DFT results

According to MACE-MPA-0 (machine-learned potential), tetragonal NiAg3 [No. 123] (uniaxial [110] strain of -1.5%) has a frequency of the lowest Γ-point optical mode (negative values denote imaginary frequencies) of 74.92 cm-1. At the LDA level, orthorhombic InBAsSb [No. 25] shows a frequency of the lowest Γ-point optical mode (negative values denote imaginary frequencies) of 44.23 cm-1. According to PET-MAD-S 1.6 (machine-learned potential), orthorhombic HfTaSi2 [No. 47] has a frequency of the lowest Γ-point optical mode (negative values denote imaginary frequencies) of -123.8 cm-1. According to PBEsol, Ti2CSn MAX phase [P63/mmc] (-0.8% biaxial strain in the (0001) plane) has a frequency of the lowest Γ-point optical mode (negative values denote imaginary frequencies) of 70.95 cm-1. According to r2SCAN, YGa2BN4 [P3m1] has a frequency of the lowest Γ-point optical mode (negative values denote imaginary frequencies) of -131.1 cm-1 and an average electronic part of the relative permittivity of 6.624. According to PBEsol, trigonal YScO3 [No. 156] has a frequency of the lowest Γ-point optical mode (negative values denote imaginary frequencies) of 158.2 cm-1, an average electronic part of the relative permittivity of 4.831, a direction-averaged n(0) of 2.198 and a birefringence n∥ − n⊥ relative to the optic axis of -0.066. According to vdW-DF2, monoclinic CuSbCl4 [No. 10] has a frequency of the lowest Γ-point optical mode (negative values denote imaginary frequencies) of 49.74 cm-1. At the MACE-MPA-0 (machine-learned potential) level, monoclinic RuCo4Cu [No. 12] shows a frequency of the lowest Γ-point optical mode (negative values denote imaginary frequencies) of 101.1 cm-1. At the MACE-MPA-0 (machine-learned potential) level, cubic CuLi2Sb [No. 225] (fixed NaLi2Sb cell) shows a frequency of the lowest Γ-point optical mode (negative values denote imaginary frequencies) of -71.90 cm-1. At the PBE level, tetragonal ordered AlAs0.5P0.5 [No. 115] (fixed Ga2AsP cell) shows a frequency of the lowest Γ-point optical mode (negative values denote imaginary frequencies) of 121.3 cm-1, an average electronic part of the relative permittivity of 8.814 and a direction-averaged n(0) of 2.969. At the PET-OMat-S (machine-learned potential) level, orthorhombic ZrVTi2Si4 [No. 65] shows a frequency of the lowest Γ-point optical mode (negative values denote imaginary frequencies) of 103.0 cm-1. According to MACE-MPA-0 (machine-learned potential), orthorhombic ordered Ta0.25Nb0.75P [No. 44] has a frequency of the lowest Γ-point optical mode (negative values denote imaginary frequencies) of 98.53 cm-1. Experiment gives unstrained TiO2 (anatase, I41/amd) a refractive index of 2.52 (powder, pigment). Experiment gives unstrained TiO2 (phase not stated) a size of the birefringence of 0.287 (single crystal). Experiment gives unstrained TiO2 (rutile, P42/mnm) an electronic permittivity of 7.37 (weighted mean over directions). At the PBEsol level, cubic TiO2 [No. 227] (-1.2% biaxial strain parallel to (001)) shows a frequency of the lowest Γ-point optical mode (negative values denote imaginary frequencies) of -47.20 cm-1, an average electronic part of the relative permittivity of 3.224, a direction-averaged n(0) of 1.796 and a birefringence n∥ − n⊥ relative to the optic axis of 0.028. Experimentally, unstrained CsCl (Pm-3m) has an electronic permittivity of 2.62. According to PBE, cubic CsCl [No. 221] (-1.5% biaxial strain parallel to (110)) has a frequency of the lowest Γ-point optical mode (negative values denote imaginary frequencies) of 72.02 cm-1 and an average electronic part of the relative permittivity of 2.782. At the PET-OMat-S (machine-learned potential) level, orthorhombic V2SnGeH2 [No. 25] shows a frequency of the lowest Γ-point optical mode (negative values denote imaginary frequencies) of 92.34 cm-1. According to r2SCAN, trigonal ordered Hg0.5Cd0.5Se [No. 156] (fixed HgMgSe2 cell) has a frequency of the lowest Γ-point optical mode (negative values denote imaginary frequencies) of 17.98 cm-1. According to GFN1-xTB (tight binding), orthorhombic PbSe [No. 63] (uniaxial [100] strain of +1.2%) (remark: doubtful: it relaxed to a cell whose proportions differ from the given one's by over 8%) has a frequency of the lowest Γ-point optical mode (negative values denote imaginary frequencies) of 30.21 cm-1. According to LDA, cubic InP [No. 216] (biaxially strained by +2% in the (001) plane, cell otherwise fixed) has a frequency of the lowest Γ-point optical mode (negative values denote imaginary frequencies) of 291.6 cm-1. At the PBEsol level, tetragonal Sr2InTaO6 [No. 87] shows a frequency of the lowest Γ-point optical mode (negative values denote imaginary frequencies) of -76.95 cm-1, an average electronic part of the relative permittivity of 4.501, a direction-averaged n(0) of 2.122 and a birefringence n∥ − n⊥ relative to the optic axis of 0.028. At the PET-OMAD-S+D3(BJ) (machine-learned potential) level, In2ScN3 [Cmc21] shows a frequency of the lowest Γ-point optical mode (negative values denote imaginary frequencies) of 90.49 cm-1. According to PBEsol, monoclinic ScAl5N6 [No. 12] (uniaxial [010] strain of -2%) has a frequency of the lowest Γ-point optical mode (negative values denote imaginary frequencies) of 251.9 cm-1, an average electronic part of the relative permittivity of 6.050 and a direction-averaged n(0) of 2.460. According to PBE, Sr2OS [R-3m] has a frequency of the lowest Γ-point optical mode (negative values denote imaginary frequencies) of 95.74 cm-1 and an average electronic part of the relative permittivity of 4.451. At the r2SCAN+D3(BJ) level, Zn4S3Te [P3m1] shows a frequency of the lowest Γ-point optical mode (negative values denote imaginary frequencies) of 41.01 cm-1. According to MACE-MPA-0 (machine-learned potential), tetragonal AgNaO [No. 129] has a frequency of the lowest Γ-point optical mode (negative values denote imaginary frequencies) of -116.3 cm-1.